First-principles data

- BaCaFeN2 (C2/m, #12): Boltzmann equation in r2SCAN proportion of κL due to wave-like phonon tunnelling at 300 K (Boltzmann equation, r2SCAN) 1.91 %, r2SCAN BTE mode-averaged phonon linewidth normalized by frequency at 300 K 1.87 %
- GeSi7 (P-43m, #215): Boltzmann equation in r2SCAN proportion of κL due to wave-like phonon tunnelling at 300 K (Boltzmann equation, r2SCAN) 0.37 %, κL anisotropy (max/min) at 300 K from the r²SCAN phonon BTE 1.00, 300 K lattice thermal conductivity (LTC) in the lowest-κ direction from r2SCAN Boltzmann transport calculations 68.61 W/(m K), r2SCAN BTE mode-averaged phonon linewidth normalized by frequency at 300 K 0.30 %, orientation-averaged phonon thermal conductivity at 300 K from r²SCAN Boltzmann transport calculations 68.61 W/(m K)
- open-framework Si (Si24) (Cmcm): Boltzmann equation in r2SCAN proportion of κL due to wave-like phonon tunnelling at 300 K (Boltzmann equation, r2SCAN) 0.22 %, κL anisotropy (max/min) at 300 K from the r²SCAN phonon BTE 2.62, 300 K lattice thermal conductivity (LTC) in the lowest-κ direction from r2SCAN Boltzmann transport calculations 35.55 W/(m K), r2SCAN BTE mode-averaged phonon linewidth normalized by frequency at 300 K 0.33 %, orientation-averaged phonon thermal conductivity at 300 K from r²SCAN Boltzmann transport calculations 65.00 W/(m K), isotropically averaged lattice contribution to the thermal conductivity for a crystallite size of 20 nm at 300 K (DFT, r2SCAN) 8.65 W/(m K) [experimental value: Si (Fd-3m): thermal conductivity = 150 W/(m K) (bulk)]
- CaPbTeO6 (P312, #149): Boltzmann equation in r2SCAN proportion of κL due to wave-like phonon tunnelling at 300 K (Boltzmann equation, r2SCAN) 3.00 %, κL anisotropy (max/min) at 300 K from the r²SCAN phonon BTE 1.85, 300 K lattice thermal conductivity (LTC) in the lowest-κ direction from r2SCAN Boltzmann transport calculations 3.53 W/(m K), r2SCAN BTE mode-averaged phonon linewidth normalized by frequency at 300 K 1.40 %, average lattice thermal conductivity at 300 K (r2SCAN) 5.53 W/(m K)
- Ba3Ga3N5 (C2/c, #15): Boltzmann equation in r2SCAN proportion of κL due to wave-like phonon tunnelling at 300 K (Boltzmann equation, r2SCAN) 25.09 %, average frequency-normalised phonon broadening at 300 K at the r2SCAN level 2.3 %
- SnIrSe (P21/c): Boltzmann equation in r2SCAN proportion of κL due to wave-like phonon tunnelling at 300 K (Boltzmann equation, r2SCAN) 0.71 %, κL anisotropy (max/min) at 300 K from the r²SCAN phonon BTE 1.02, 300 K lattice thermal conductivity (LTC) in the lowest-κ direction from r2SCAN Boltzmann transport calculations 13.88 W/(m K), r2SCAN BTE mode-averaged phonon linewidth normalized by frequency at 300 K 0.44 %, average lattice thermal conductivity at 300 K (r2SCAN) 14.05 W/(m K)
- Mg3HgTe4 (P-43m): Boltzmann equation in r2SCAN+rVV10 proportion of κL due to wave-like phonon tunnelling at 300 K (Boltzmann equation, r2SCAN) 3.82 %, κL anisotropy (max/min) at 300 K from the r²SCAN phonon BTE 1.00, 300 K lattice thermal conductivity (LTC) in the lowest-κ direction from r2SCAN Boltzmann transport calculations 2.26 W/(m K), r2SCAN BTE mode-averaged phonon linewidth normalized by frequency at 300 K 1.89 %, orientation-averaged phonon thermal conductivity at 300 K from r²SCAN Boltzmann transport calculations 2.26 W/(m K)
- rock-salt quicklime: Boltzmann equation in r2SCAN proportion of κL due to wave-like phonon tunnelling at 300 K (Boltzmann equation, r2SCAN) 0.53 %, κL anisotropy (max/min) at 300 K from the r²SCAN phonon BTE 1.00, 300 K lattice thermal conductivity (LTC) in the lowest-κ direction from r2SCAN Boltzmann transport calculations 28.21 W/(m K), r2SCAN BTE mode-averaged phonon linewidth normalized by frequency at 300 K 1.50 %, orientation-averaged phonon thermal conductivity at 300 K from r²SCAN Boltzmann transport calculations 28.21 W/(m K), isotropically averaged lattice contribution to the thermal conductivity for a crystallite size of 20 nm at 300 K (DFT, r2SCAN) 10.25 W/(m K) [experimental value: thermal conductivity = 14 W/(m K) (ceramic, pore-free)]
- MgZn3Se4 (P-43m, #215): Boltzmann equation in r2SCAN proportion of κL due to wave-like phonon tunnelling at 300 K (Boltzmann equation, r2SCAN) 1.57 %, κL anisotropy (max/min) at 300 K from the r²SCAN phonon BTE 1.00, 300 K lattice thermal conductivity (LTC) in the lowest-κ direction from r2SCAN Boltzmann transport calculations 13.22 W/(m K), r2SCAN BTE mode-averaged phonon linewidth normalized by frequency at 300 K 0.78 %, average lattice thermal conductivity at 300 K (r2SCAN) 13.2 W/(m K)
- HfS2I2 (C2/m, #12): Boltzmann equation in r2SCAN+D4 proportion of κL due to wave-like phonon tunnelling at 300 K (Boltzmann equation, r2SCAN) 2.49 %, orientation-averaged phonon thermal conductivity at 300 K from r²SCAN Boltzmann transport calculations 2.75 W/(m K), mean relative phonon linewidth at 300 K (dispersion-corrected r2SCAN) 2.1 %, 300 K lattice thermal conductivity (LTC) in the lowest-κ direction from r2SCAN Boltzmann transport calculations 0.54 W/(m K), κL,max/κL,min (r2SCAN+vdW, 300 K) 7.8
- stannite copper zinc silicon sulfide (I-42m, #121): Boltzmann equation in r2SCAN proportion of κL due to wave-like phonon tunnelling at 300 K (Boltzmann equation, r2SCAN) 2.11 %, κL anisotropy (max/min) at 300 K from the r²SCAN phonon BTE 1.03, 300 K lattice thermal conductivity (LTC) in the lowest-κ direction from r2SCAN Boltzmann transport calculations 7.61 W/(m K), average frequency-normalised phonon broadening at 300 K at the r2SCAN level 2.3 %, orientation-averaged phonon thermal conductivity at 300 K from r²SCAN Boltzmann transport calculations 7.75 W/(m K)
- In2(CN2)3 (R-3c, #167): Boltzmann equation in r2SCAN proportion of κL due to wave-like phonon tunnelling at 300 K (Boltzmann equation, r2SCAN) 9.45 %, κL anisotropy (max/min) at 300 K from the r²SCAN phonon BTE 1.93, 300 K lattice thermal conductivity (LTC) in the lowest-κ direction from r2SCAN Boltzmann transport calculations 3.41 W/(m K), average frequency-normalised phonon broadening at 300 K at the r2SCAN level 2.5 %, average lattice thermal conductivity at 300 K (r2SCAN) 4.47 W/(m K)